Computed values

Compound	Space group	System	Functional	Remark	Result
AgIn4SbSe8	R3m	Va_Se[0] center (next to 1 Ag and 3 In), 28 atoms per supercell	N12	-	electronic DOS in a window of about ±0.4 eV centered on the Fermi energy 0.209 states/eV per atom
Co-Ni-Mn compound CoNiMn2	P4/mmm	-	RPA@PBEsol	doubtful: it includes the strain energy of another functional's geometry	ΔH_mix relative to NiMn (Pm-3m) and CoMn (Pm-3m) -28.15 meV/atom
TiSn2TaS8	P2/m	-	r2SCAN+D3(BJ)	-	mean interlayer distance 5.808 Å
Ru-Rh-Al compound Ru3RhAl4	I4/mmm	Va_Rh[0] center, 40 atoms per supercell	GGA-PBEsol	-	electronic DOS in a window of about ±0.4 eV centered on the Fermi energy 0.607 states/eV per atom